We ran r²SCAN+rVV10 on wurtzite AlN with Be on 16.7% of the cation sites and Ge on 16.7% of the cation sites (stress-free, one quasi-random Al32Be8Ge8N48 cell) and found that its unit-cell volume per cation site is 20.09 Å3, its unit-cell c/a ratio is 1.610 and its ⟨u⟩ is 0.3798. When (Ca, O)-codoped rock-salt AlN with 8.33% of the cations replaced by Ca and 8.33% of the anions by O (stress-free, one quasi-random Al44Ca4N44O4 cell) is calculated with r²SCAN+rVV10, the unit-cell volume per cation site is 17.36 Å3. We ran r²SCAN+rVV10 on polar o-ZrO2 with 6.25% of the cations replaced by Y and 1.56% of the O sites left vacant as compensation ((001) film at -2% biaxial strain, one quasi-random Zr30Y2O63 cell, lowest unconstrained path found for polarization reversal in 32 formula units) and found that its transition-state cell volume normalised by the number of cation sites is 33.32 Å3 and its calculated E_gap (at the transition state) is 4.13 eV. When polar orthorhombic ZrO2 (space group Pca2₁) ((001) film at -1% biaxial strain, lowest unconstrained path found for polarization reversal in 32 formula units) is calculated with r²SCAN+rVV10, the transition-state cell volume normalised by the number of cation sites is 33.49 Å3 and the calculated E_gap (at the transition state) is 4.47 eV. We ran r²SCAN+rVV10 on polar orthorhombic HfO2 (space group Pca2₁) ((101) film at -1% biaxial strain) and found that its unit-cell volume per cation site is 32.72 Å3, its mean polar displacement of the anions from their fluorite sites is 0.294 Å and its (σ_xx + σ_yy)/2 with z along the plane normal, tensile positive is -4.2 GPa. We ran r²SCAN+rVV10 on ZrO2 in the polar orthorhombic Pca2_1 structure with La replacing 6.25% and Si replacing 3.12% of the cations, charge-balanced by vacancies on 1.56% of the O sites (stress-free, one quasi-random Zr29La2SiO63 cell, uniform polarization reversal with oxygen crossing the cation planes, through Pbcm) and found that its transition-state cell volume normalised by the number of cation sites is 33.85 Å3 and its calculated E_gap (at the transition state) is 3.91 eV. When polar o-ZrO2 with 6.25% of the cations replaced by Sc and 1.56% of the O sites left vacant as compensation ((111) film at -3% biaxial strain, one quasi-random Zr30Sc2O63 cell, uniform polarization reversal with the polar and spacer layers swapping roles) is calculated with r²SCAN+rVV10, the transition-state cell volume normalised by the number of cation sites is 33.02 Å3 and the calculated E_gap (at the transition state) is 4.03 eV. When wurtzite AlN with 4.17% Be and 4.17% Zr on the cation sublattice (stress-free, one quasi-random Al44Be2Zr2N48 cell) is calculated with r²SCAN+rVV10, the unit-cell volume per cation site is 20.91 Å3, the unit-cell c/a ratio is 1.594 and the ⟨u⟩ is 0.3827. When Hf0.5Zr0.5O2 in the polar orthorhombic Pca2_1 structure with Y replacing 12.5% and Ti replacing 6.25% of the cations, charge-balanced by vacancies on 3.12% of the O sites (stress-free, one quasi-random Hf13Zr13Y4Ti2O62 cell, lowest unconstrained path found for polarization reversal in 32 formula units) is calculated with r²SCAN+rVV10, the transition-state cell volume normalised by the number of cation sites is 34.05 Å3 and the calculated E_gap (at the transition state) is 3.48 eV. We ran r²SCAN+rVV10 on Al0.75Sc0.25N in the flat-layer P6_3/mmc-type hexagonal structure (planarity imposed), 8.33% of cation sites occupied by B (clamped to the wurtzite phase's (0001) plane at +1% biaxial strain, one quasi-random Al32Sc12B4N48 cell) and found that its unit-cell volume per cation site is 20.44 Å3, its unit-cell c/a ratio is 1.390 and its (σ_xx + σ_yy)/2 with z along the plane normal, tensile positive is -9.4 GPa. When polar orthorhombic (Pca21) Hf0.5Zr0.5O2 with La on 12.5% of the cation sites and Nb on 12.5% of the cation sites (stress-free, one quasi-random Hf12Zr12La4Nb4O64 cell, uniform polarization reversal with the polar and spacer layers swapping roles) is calculated with r²SCAN+rVV10, the transition-state cell volume normalised by the number of cation sites is 35.09 Å3 and the calculated E_gap (at the transition state) is 3.57 eV. When wurtzite AlN with 16.7% Mg and 8.33% Ta on the cation sublattice (stress-free, one quasi-random Al36Mg8Ta4N48 cell, lowest unconstrained path found for polarization reversal in 48 formula units) is calculated with r²SCAN+rVV10, the transition-state cell volume normalised by the number of cation sites is 22.34 Å3, the c/a ratio at the transition state is 1.585 and the calculated E_gap (at the transition state) is 2.24 eV. When wurtzite Al0.67Sc0.33N containing 16.7 at.% boron relative to total cations ((0001) film at +2% biaxial strain, one quasi-random Al24Sc16B8N48 cell, uniform polarization reversal through the layered hexagonal structure) is calculated with r²SCAN+rVV10, the transition-state cell volume normalised by the number of cation sites is 20.88 Å3, the c/a ratio at the transition state is 1.364 and the calculated E_gap (at the transition state) is 1.84 eV. We ran r²SCAN+rVV10 on polar orthorhombic (Pca21) Hf0.5Zr0.5O2 with Y on 3.12% of the cation sites, Gd on 3.12% of the cation sites and compensating vacancies on 1.56% of the O sites (stress-free, one quasi-random Hf15Zr15YGdO63 cell) and found that its unit-cell volume per cation site is 33.88 Å3 and its mean polar displacement of the anions from their fluorite sites is 0.274 Å. We ran r²SCAN+rVV10 on GaN in the flat-layer P6_3/mmc-type hexagonal structure (planarity imposed), 8.33% of cation sites occupied by Y (clamped to the wurtzite phase's (0001) plane at +3% biaxial strain, one quasi-random Ga44Y4N48 cell) and found that its unit-cell volume per cation site is 22.99 Å3, its unit-cell c/a ratio is 1.440 and its (σ_xx + σ_yy)/2 with z along the plane normal, tensile positive is -3.9 GPa. When tetragonal (P42/nmc) HfO2 with In on 6.25% of the cation sites and compensating vacancies on 1.56% of the O sites (clamped to the polar phase's (111) plane at -2% biaxial strain, in its own lowest orientation, one quasi-random Hf30In2O63 cell) is calculated with r²SCAN+rVV10 (remark: the tetragonal cell is distorted, and is tetragonal only on average), the unit-cell volume per cation site is 34.10 Å3 and the (σ_xx + σ_yy)/2 with z along the plane normal, tensile positive is 3.0 GPa. We ran r²SCAN+rVV10 on polar orthorhombic (Pca21) Hf0.5Zr0.5O2 with La on 6.25% of the cation sites, Al on 6.25% of the cation sites and compensating vacancies on 3.12% of the O sites (stress-free, one quasi-random Hf14Zr14La2Al2O62 cell, uniform polarization reversal with the polar and spacer layers swapping roles) (remark: the polar phase is strongly distorted; includes an atom's hop to another site) and found that its transition-state cell volume normalised by the number of cation sites is 33.96 Å3 and its calculated E_gap (at the transition state) is 4.17 eV. We ran r²SCAN+rVV10 on wurtzite GaN containing 16.7 at.% lanthanum relative to total cations ((0001) film at +3% biaxial strain, one quasi-random Ga40La8N48 cell) and found that its unit-cell volume per cation site is 26.33 Å3, its unit-cell c/a ratio is 1.530, its ⟨u⟩ is 0.3890 and its (σ_xx + σ_yy)/2 with z along the plane normal, tensile positive is 8.6 GPa. We ran r²SCAN+rVV10 on Y-doped monoclinic Hf0.5Zr0.5O2 (P21/c) with Y on 6.25% of cation sites and charge-compensating vacancies on 1.56% of O sites (clamped to the polar phase's (001) plane at -2% biaxial strain, in its own lowest orientation, one quasi-random Hf15Zr15Y2O63 cell) and found that its unit-cell volume per cation site is 34.06 Å3 and its (σ_xx + σ_yy)/2 with z along the plane normal, tensile positive is -9.9 GPa. We ran r²SCAN+rVV10 on wurtzite AlN with La on 25% of the cation sites, with the dopants filling whole columns along c (stress-free, Al36La12N48 cell, uniform polarization reversal through the layered hexagonal structure) and found that its transition-state cell volume normalised by the number of cation sites is 26.75 Å3, its c/a ratio at the transition state is 1.120 and its calculated E_gap (at the transition state) is 1.37 eV. When polar o-HfO2 with 3.12% of the cations replaced by Ca and 1.56% of the O sites left vacant as compensation ((111) film at 0% biaxial strain, one quasi-random Hf31CaO63 cell) is calculated with r²SCAN+rVV10, the unit-cell volume per cation site is 33.29 Å3, the mean polar displacement of the anions from their fluorite sites is 0.277 Å and the (σ_xx + σ_yy)/2 with z along the plane normal, tensile positive is 0.2 GPa. When oxygen-deficient ferroelectric o-phase HfO2 (Pca2_1), uncompensated, O-site vacancy fraction 1.56% (clamped to the polar phase's (001) plane at +2% biaxial strain, in its own lowest orientation, Hf32O63 cell) is calculated with r²SCAN+rVV10, the unit-cell volume per cation site is 33.81 Å3 and the (σ_xx + σ_yy)/2 with z along the plane normal, tensile positive is 6.9 GPa. We ran r²SCAN+rVV10 on wurtzite-type ZnO ((0001) film at -1% biaxial strain) and found that its unit-cell volume per cation site is 23.19 Å3, its unit-cell c/a ratio is 1.645, its ⟨u⟩ is 0.3741 and its (σ_xx + σ_yy)/2 with z along the plane normal, tensile positive is -2.2 GPa. We ran r²SCAN+rVV10 on rock salt Zn0.67Mg0.33O with Y on 4.17% of the cation sites and compensating vacancies on 2.08% of the cation sites (stress-free, one quasi-random Zn29Mg16Y2O48 cell) and found that its unit-cell volume per cation site is 19.40 Å3. We ran r²SCAN+rVV10 on ZrO2 + 25 at.% Ce (cation basis), orthorhombic Pbca, antipolar (stress-free, one quasi-random Zr24Ce8O64 cell) and found that its unit-cell volume per cation site is 35.61 Å3. When ZrO2 in the polar orthorhombic Pca2_1 structure with Al replacing 3.12% and Sc replacing 3.12% of the cations, charge-balanced by vacancies on 1.56% of the O sites (stress-free, one quasi-random Zr30AlScO63 cell, uniform polarization reversal through the tetragonal structure) is calculated with r²SCAN+rVV10, the transition-state cell volume normalised by the number of cation sites is 33.83 Å3 and the calculated E_gap (at the transition state) is 3.98 eV. When wurtzite GaN with 8.33% Ca and 8.33% Si on the cation sublattice ((0001) film at -2% biaxial strain, one quasi-random Ga40Ca4Si4N48 cell) is calculated with r²SCAN+rVV10, the unit-cell volume per cation site is 22.48 Å3, the unit-cell c/a ratio is 1.682, the ⟨u⟩ is 0.3715 and the (σ_xx + σ_yy)/2 with z along the plane normal, tensile positive is -8.3 GPa. When polar o-ZrO2 with 9.38% of the cations replaced by Mn and 4.69% of the O sites left vacant as compensation (stress-free, one quasi-random Zr29Mn3O61 cell, uniform polarization reversal with oxygen crossing the cation planes, through Pbcm) is calculated with r²SCAN+rVV10 (remark: a more distorted form of the stress-free polar phase is lower), the transition-state cell volume normalised by the number of cation sites is 33.17 Å3 and the calculated E_gap (at the transition state) is 1.46 eV. We ran r²SCAN+rVV10 on wurtzite GaN with Sb on 4.17% of the cation sites (stress-free, one quasi-random Ga46Sb2N48 cell) and found that its unit-cell volume per cation site is 23.06 Å3, its unit-cell c/a ratio is 1.635 and its ⟨u⟩ is 0.3785. When Ti-alloyed polar Pca2₁ HfO2 with Ti on 6.25% of cation sites ((111) film at +2% biaxial strain, one quasi-random Hf30Ti2O64 cell, uniform polarization reversal with the polar and spacer layers swapping roles) is calculated with r²SCAN+rVV10, the transition-state cell volume normalised by the number of cation sites is 34.92 Å3 and the calculated E_gap (at the transition state) is 3.79 eV. When Ti-doped monoclinic ZrO2 (P21/c) with 6.25% of cation sites substituted (clamped to the polar phase's (111) plane at +2% biaxial strain, in its own lowest orientation, one quasi-random Zr30Ti2O64 cell) is calculated with r²SCAN+rVV10, the unit-cell volume per cation site is 33.62 Å3 and the (σ_xx + σ_yy)/2 with z along the plane normal, tensile positive is -1.7 GPa. When Sn-alloyed polar Pca2₁ Hf0.5Zr0.5O2 with Sn on 18.8% of cation sites (stress-free, one quasi-random Hf13Zr13Sn6O64 cell, uniform polarization reversal through the tetragonal structure) is calculated with r²SCAN+rVV10, the transition-state cell volume normalised by the number of cation sites is 33.81 Å3 and the calculated E_gap (at the transition state) is 4.33 eV.